Calculated properties

crystal; symmetry; method; ρ [g/cm3]; energy above the lowest-energy combination of other phases [meV atom⁻¹]; E_coh [eV/atom]
CuGa₂AsTe₂; I4̄m2; r2SCAN meta-GGA; 5.74; 17; 3.19